{"compound": "Mg3CdGe8", "space_group": "R-3m", "method": "GGA-PBEsol", "density of states within about 0.4 eV of the Fermi level [states/eV per atom]": 0.267}
{"compound": "MoNiRu", "space_group": "P-6m2", "method": "HSE", "volume [Å³/atom]": 13.2}
{"compound": "Ti4AsSiN2", "space_group": "P-6m2", "method": "PET-OMat-S (machine-learned potential)", "bulk modulus [GPa]": 172}
{"compound": "SnPb3C2Ge2", "space_group": "Pmm2", "system": "+1.6% biaxial strain in the (001) plane, other dimensions held", "method": "r²SCAN", "lowest optical phonon at the zone centre (negative if imaginary) [cm⁻¹]": 32.84}
{"compound": "In4AlP3Sb2", "space_group": "Imm2", "system": "at 4 GPa", "method": "HSE", "lowest optical phonon at the zone centre (negative if imaginary) [cm⁻¹]": 30.35}
{"compound": "Sr2SI2", "space_group": "R-3m", "method": "PET-OMAD-S+D3(BJ) (machine-learned potential)", "elastic constant C44 [GPa]": 11.94, "Poisson's ratio (Hill average)": 0.267}
{"compound": "ZnAl4As4Se", "space_group": "R3m", "method": "PET-OMat-S (machine-learned potential)", "remark": "without LO-TO splitting", "top optical phonon [cm-1]": 380}
{"compound": "B3PAsSb", "space_group": "P3m1", "method": "r²SCAN", "volume [Å³/atom]": 14.5}
{"compound": "MnIr2Al3", "space_group": "P4/mmm", "method": "HSE", "remark": "doubtful: it relaxed to a cell whose proportions differ from the given one's by over 8%", "lowest optical phonon at the zone centre (negative if imaginary) [cm⁻¹]": 87.55}
{"compound": "Mg2CdHgZnS5", "space_group": "Cm", "method": "HSE", "transverse speed of sound in a polycrystal [km/s]": 2.275, "elastic Debye temperature [K]": 266.7}
{"compound": "ScSb3SeTe5", "space_group": "Pm", "method": "r2SCAN+D3(BJ)", "lowest optical phonon at the zone centre (negative if imaginary) [cm⁻¹]": 42.63}
{"compound": "ordered TaSe0.75S1.25", "space_group": "P3m1", "method": "optB88-vdW", "volume [Å³/atom]": 20.9}
{"compound": "BeZn3S4", "space_group": "R3m", "system": "+2.4% uniaxial strain along [1-100]", "method": "HSE", "calculated band gap [eV]": 3.72}
{"compound": "calcium thioaluminate", "space_group": "R-3m", "method": "PET-OMAD-S+D3(BJ) (machine-learned potential)", "volume [Å³/atom]": 21.0}
{"compound": "Mg6Ga2N", "space_group": "Fm-3m", "method": "r²SCAN", "volume [Å³/atom]": 17.4}
{"compound": "zinc oxide", "space_group": "P3m1", "system": "+2.4% biaxial strain in the (0001) plane, other dimensions held", "method": "GGA-PBEsol", "energy relative to the unstrained cell [meV/atom]": 13.35, "mean in-plane stress, positive in tension [GPa]": 7.229}
{"compound": "Cu2CoSiSe2Te2", "space_group": "C2", "method": "r²SCAN", "remark": "not the ground state", "mean distance from the Co site to its 4 nearest neighbours [Å]": 2.516}
{"compound": "CdHg3Zn2S6", "space_group": "P3m1", "method": "GGA-PBEsol", "remark": "without LO-TO splitting", "top optical phonon [cm-1]": 328}
{"compound": "Rb2AuH5", "space_group": "I4mm", "system": "+1.2% biaxial strain in the (001) plane", "method": "LMBJ", "calculated band gap [eV]": 2.83}
{"compound": "Y6BiO12", "space_group": "R-3", "system": "-1.6% uniaxial strain along [0001]", "method": "DFT-LDA", "calculated band gap [eV]": 0.00}
{"compound": "BeGa2Te3Se", "space_group": "P1", "method": "GGA-PBEsol", "energy of formation [eV/atom]": -0.38}
{"compound": "LuSb2O4Cl", "space_group": "P4/mmm", "system": "+2.4% biaxial strain in the (100) plane", "method": "r²SCAN", "lattice constant c [Å]": 8.965, "density [g/cm³]": 6.800, "mean distance to the nearest neighbour [Å]": 2.321, "shortest distance from Sb to its first shell of neighbours [Å]": 2.137, "longest distance from Sb to its first shell of neighbours [Å]": 2.178, "strain normal to the (100) plane [%]": -1.742}
{"compound": "ordered PbGe0.5Si0.5", "space_group": "I2_12_12_1", "method": "HISS", "calculated band gap [eV]": 0.00}
{"compound": "HfNiAs", "space_group": "P6_3/mmc", "method": "GGA-PBEsol", "elastic constant C33 [GPa]": 208.4, "elastic constant C44 [GPa]": 87.41, "Poisson's ratio (Hill average)": 0.306, "longitudinal speed of sound in a polycrystal [km/s]": 4.935, "transverse speed of sound in a polycrystal [km/s]": 2.607, "elastic Debye temperature [K]": 349.4}
{"compound": "WIr", "space_group": "P4/mmm", "method": "PET-OMAD-S (machine-learned potential)", "energy of formation [eV/atom]": -0.28}
{"compound": "BaCa2P2", "space_group": "P-3m1", "method": "GGA-PBEsol", "remark": "without LO-TO splitting", "top optical phonon [cm-1]": 247}
{"compound": "LiBeAs", "space_group": "P4/nmm", "method": "HSE", "calculated band gap [eV]": 1.63}
{"compound": "NbW2C2N", "space_group": "Amm2", "method": "HSE", "lowest optical phonon at the zone centre (negative if imaginary) [cm⁻¹]": 202.1}
{"compound": "Al4BAs3Sb2", "space_group": "Cm", "system": "on the lattice of Ga4BAs3Sb2", "method": "HSE", "calculated smallest direct gap [eV]": 1.339}
{"compound": "yttrium indium oxide", "space_group": "Cm", "method": "r²SCAN", "remark": "doubtful", "hole mass (harmonic mean over directions) [m_e]": 3.668}
{"compound": "In5AlAs6", "space_group": "P3m1", "method": "r²SCAN", "lowest optical phonon at the zone centre (negative if imaginary) [cm⁻¹]": 29.63}
{"compound": "TiRhCuGa", "space_group": "F-43m", "system": "-1.2% biaxial strain in the (111) plane", "method": "HSE", "lowest optical phonon at the zone centre (negative if imaginary) [cm⁻¹]": 101.9}